Simulation summary

Task: estimate the r2SCAN-L result for MgHgZn2S4 [R3m].
Answer: calculated minimum direct band gap 1.232 eV

Task: estimate the PBE0-1/3 result for BAl2N3 [Cc] (+1% biaxial strain in the (100) plane).
Answer: calculated minimum direct band gap 5.974 eV